Calculated properties

formula; system; method; remark; max. Co-C bond length (adsorbate) [angstrom]; d_max(C-C) within the adsorbate [angstrom]; max. C-O bond length (adsorbate) [angstrom]
Co(CH2CHCH2)(CO)3 adsorbed on I-precovered (6.1 nm⁻²) Si-terminated CoSi2(111); 1.49 nm² cell; rev-vdW-DF2; the search may have missed a lower arrangement of the layer; 2.12; 1.42; 1.16